DFT results

rubidium potassium aluminum fluoride (RbKAl2F8) (Cmmm, orthorhombic) / rSCAN (remark: doubtful: it includes the strain energy of another functional's geometry) / heat of formation: -3.64 eV atom⁻¹
ZrTiGeSi3 (C2, monoclinic) / SevenNet-l3i5 (machine-learned potential) / atomic volume: 15.8 Å^3/atom
NiAs-type PtSn (P6_3/mmc, hexagonal), neutral Sn-on-Pt antisite defect, periodic cell with 32 atoms / DFT-PBE / electronic density of states near the Fermi level (within about 0.4 eV): 0.414 states/eV per atom
rock-salt silver(I) chloride, Ni substitutional on Ag, 1 out of 16 / optB88-vdW / net magnetic moment of the simulation cell (spin only): 1.074 μ_B / highest spin moment of any atom: 1.019 μ_B
LiTaO3 (lithium metatantalate) (Cmcm, orthorhombic), (010) face, 7.5 Å thick / PET-OMat-S (machine-learned potential) / surface energy σ: 2.70 J/m^2
Ge2SiN4 (Cc), neutral H interstitial, 28-atom cell, from the pure elements / DFT-PBEsol / defect formation enthalpy ΔH_f: 1.89 eV
ordered Hf0.5Zr0.5O2 (010) surface (Pc, monoclinic), 10.1 Å thick / DFT-PBEsol / CBM depth below vacuum: 3.64 eV
Pd3Pt2NiSi2Ge (Pm, monoclinic) / DFT-PBEsol / heat of formation: -0.66 eV atom⁻¹